Simulation summary

Within transition-state theory on HSE06-D3(BJ)//r²SCAN+rVV10, Si2H6 adsorbed on a-HfO2 with a surface OH coverage of 6.7 per nm² (cell footprint 1.19 nm²) (remark: not checked against measurements; one patch of a glass that a learned potential made) is found to have a molecular desorption activation energy from the local Arrhenius slope at 250 °C of 0.68 eV, a log10 of the molecular desorption rate constant in s⁻¹ at 150 °C of 7.1, a log10 of the molecular desorption rate constant in s⁻¹ at 250 °C of 8.6, a log10 of the molecular desorption rate constant in s⁻¹ at 350 °C of 9.7 and a log10 of the molecular desorption rate constant in s⁻¹ at 450 °C of 10.4. Within transition-state theory on optB88-vdW//r²SCAN+rVV10, the reaction [C4H9S]* + Si(OH)(OtBu)3 → OH* + [C4H9S]Si(OtBu)3 (Si(OH)(OtBu)3 = tris(tert-butoxy)(hydroxy)silane) at a full inhibitor layer of butanethiol (bound by BuSH → C4H9S* + ½ H2; 6.1 per nm²) on clean Cu(111) (supercell area 1.48 nm², p_gas = 10 Pa) (remark: not checked against measurements; a surface atom is drawn up, over an unknown barrier; an inhibitor lifts off the surface, over an unknown barrier; from a constrained structure, not a true saddle; the final products' energy is unknown; with estimated vibrations) is found to have a log10 of the net turnover frequency in s⁻¹ at 150 °C, neglecting competing reactions of -43.3, a log10 of the net turnover frequency in s⁻¹ at 250 °C, neglecting competing reactions of -35.3 and a log10 of the net turnover frequency in s⁻¹ at 350 °C, neglecting competing reactions of -29.9. The reaction O-H* + CCTBA → O-Co2(CO)6(C6H10·H)* (CCTBA = dicobalt hexacarbonyl tert-butylacetylene) on model SiOCH: methylated a-SiO2, 2.8 Si-CH3 nm⁻², 1.4 OH nm⁻² (cell footprint 1.45 nm²) was studied in r²SCAN+rVV10 (remark: one patch of a glass that a learned potential made; the slab may have a lower form), where its newly formed H-C bond length in the product equals 1.09 Å and its newly formed Co-O bond length in the product equals 1.95 Å. The reaction Ru(EtCp)2 → C14H17Ru* + H* (by C-H scission, on the surface's metal atoms; Ru(EtCp)2 = bis(ethylcyclopentadienyl)ruthenium) at a full inhibitor layer of aniline (bound by aniline → C6H6N* + ½ H2; 3.5 per nm²) on W(110)-(2×1)-O (0.5 ML, threefold hollow sites) (supercell area 1.70 nm², p_gas = 10 Pa) was studied in transition-state theory on r²SCAN+rVV10 (remark: not checked against measurements; an unconfirmed saddle; assumes that the H is carried off; the inhibitors move aside, over an unknown barrier; with estimated vibrations), where its log10 of the net turnover frequency in s⁻¹ at 150 °C, neglecting competing reactions equals -22.6, its log10 of the net turnover frequency in s⁻¹ at 250 °C, neglecting competing reactions equals -18.5 and its log10 of the net turnover frequency in s⁻¹ at 350 °C, neglecting competing reactions equals -15.6. Within r²SCAN+rVV10, an inhibitor layer of benzenethiol (bound by PhSH → C6H5S* + ½ H2) on clean Mo(110) (cell footprint 1.54 nm²) (remark: this method missed its lab check on layers' densities and losses) is found to have a maximum coverage before sites run out or added molecules gain over 2.0 eV less than the first of 2.0 molecules per nm². TiBr4 adsorbed on bare TiN(100) surface (cell footprint 1.16 nm²) was studied in r²SCAN+rVV10, where its shortest Ti–N distance between the molecule and the surface (Ti in the molecule, N in the surface) equals 1.96 Å, its shortest Br–Ti distance between the molecule and the surface (Br in the molecule, Ti in the surface) equals 2.66 Å, its relative lengthening of the molecule's most elongated Ti-Br bond upon adsorption equals 9 % and its total Bader charge of the adsorbed molecule equals -0.92 e. The reaction Ru(tmm)(CO)3 → C7H5O3Ru* + H* (by C-H scission; Ru(tmm)(CO)3 = tricarbonyl(trimethylenemethane)ruthenium) at a full inhibitor layer of benzoic acid (bound by PhCOOH → C7H5O2* + ½ H2; 1.9 per nm²) on clean Ru(0001) (supercell area 1.57 nm², p_gas = 10 Pa) was studied in transition-state theory on rev-vdW-DF2//r²SCAN+rVV10 (remark: not checked against measurements; assumes that the H is carried off; the inhibitors move aside, over an unknown barrier; with estimated vibrations), where its log10 of the net turnover frequency in s⁻¹ at 150 °C, neglecting competing reactions equals -17.5, its log10 of the net turnover frequency in s⁻¹ at 250 °C, neglecting competing reactions equals -14.4 and its log10 of the net turnover frequency in s⁻¹ at 350 °C, neglecting competing reactions equals -12.2. The reaction HfCl4 → HfCl3* + Cl* at a full inhibitor layer of (dimethylamino)trimethylsilane (bound by SiMe3(NMe2) → SiC5H14N* + H*; 2.7 per nm²), less one molecule per cell, on pristine Si–Co–Si trilayer-terminated CoSi2(111) (cell footprint 1.10 nm²) was studied in optB88-vdW//r²SCAN+rVV10 (remark: not checked against measurements; the top may be a constrained point on the way into the layer), where its energy of the transition state with respect to the separated reactants equals -0.66 eV and its ΔE‡ shift of the TS level by the inhibitor (inhibited − uninhibited, best site on each) equals 0.17 eV. Within transition-state theory on HSE06-D3(BJ)//r²SCAN+rVV10, tricarbonyl(trimethylenemethane)ruthenium adsorbed on a full inhibitor layer of phenol (bound by phenol → C6H5O* + H*; 1.7 per nm²) on amorphous Si3N4 with 4.3 NH2 and 4.3 NH per nm² (1.16 nm² cell) (remark: not checked against measurements; one patch of a glass that a learned potential made; the slab has a lower form; with estimated vibrations) is found to have a molecular desorption activation energy from the local Arrhenius slope at 250 °C of 0.73 eV, a log10 of the molecular desorption rate constant in s⁻¹ at 150 °C of 8.9, a log10 of the molecular desorption rate constant in s⁻¹ at 250 °C of 10.5 and a log10 of the molecular desorption rate constant in s⁻¹ at 350 °C of 11.6. The reaction [C2H3O2]* + MoO2(acac)2 → acac* + [C2H3O2]MoO2(acac)* (MoO2(acac)2 = bis(acetylacetonato)dioxomolybdenum) at a full inhibitor layer of acetic acid (bound by AcOH + OH* → C2H3O2* + H2O; 5.4 per nm²) on a-Al2O3 with a surface OH coverage of 7.2 per nm² (supercell area 1.11 nm², p_gas = 10 Pa) was studied in transition-state theory on r²SCAN+rVV10 (remark: not checked against measurements; a higher saddle may lie on the way; crowded by its periodic images; from a constrained structure, not a true saddle; one patch of a glass that a learned potential made; the reference layer relaxed to a lower form; the slab has a lower form; with estimated vibrations), where its log₁₀ of the Arrhenius prefactor for the surface reaction starting from the adsorbed state, in s⁻¹, at 250 °C equals 10.2 and its log10 of the forward rate constant from the adsorbed state (s⁻¹) at 250 °C equals -16.1.